Simulation summary

[HSE06 hybrid DFT] In4SSe5 in C2/m (remark: doubtful): calculated band gap = 0.34 eV
[vdW-DF2] SrZrN2 in R-3m, +3.6% biaxial strain in the (0001) plane: calculated band gap = 0.55 eV
[HISS] MgPdZn in Amm2: calculated band gap = 0.00 eV
[OFR2] MoPdZn2 in P4/mmm: calculated band gap = 0.00 eV
[PBE0] BeZnS2 in P-4m2, +3% biaxial strain in the (001) plane, other dimensions held: calculated band gap = 4.93 eV
[HSE06 hybrid DFT] NiWF6 in R-3: calculated band gap = 2.08 eV
[r2SCAN0] Si in P21/m: calculated band gap = 1.59 eV [measured: Si (crystalline, Fd-3m): band gap 1.1 eV]
[DFT (PBEsol)] Ba2LaZrO6 in C2/m, at 8 GPa: calculated band gap = 0.00 eV
[HISS] Ba2Cu in I4/mmm: calculated band gap = 0.00 eV
[HSE06 hybrid DFT] akimotoite (MgSiO3) in R-3, +6.75% shear strain between [11-20] and [0001]: calculated band gap = 8.07 eV [measured: unstrained MgSiO3 (enstatite, Pbca): band gap 8.8 eV (300 K, normal-incidence specular reflectance)]
[r2SCAN+D3(BJ)] NaO2Cl in C2/c, +0.5% uniaxial strain along [001]: calculated band gap = 2.92 eV
[HSE06 hybrid DFT] InGa5AlSb7 in R3m: calculated band gap = 0.59 eV